isolated slab with 6 metal-atom layers built from bulk ferroelectric Pca21 HfO2 in the (001) orientation, polar axis c, 1×2 cell, with 2 × (OH⁻ added on the positive face and H⁺ added on the negative face), doped with 1 La for Hf and 1 interstitial H per 52 Å² cell, dopants in the outermost cation layer at the polarization's negative face
functional: PBEsol on r2SCAN+rVV10 geometries
remark: the same calculation in r2SCAN+rVV10 missed its lab check
segregation energy, E(La at site) − E(La at slab centre): -1.946 eV per La